Simulation summary

crystal; space group; case; theory; remark; result
Co9Se8; I4/mmm; neutral Se vacancy (4-fold site), 34-atom cell; r2SCAN; doubtful; "DOS within ~0.4 eV of E_F 0.591 states/eV per atom; spin polarisation near the Fermi level 8.12 %; net spin magnetisation per cell 4.204 μB; maximum local spin moment 1.910 μB"
monoclinic Sn3Ge4; Cm, No. 8; neutral point defect V_Ge (site 3 of 8), 42-atom host supercell, Ge-rich regime; r2SCAN+D3(BJ)+SOC; doubtful: it includes the strain energy of another functional's geometry; formation enthalpy 1.96 eV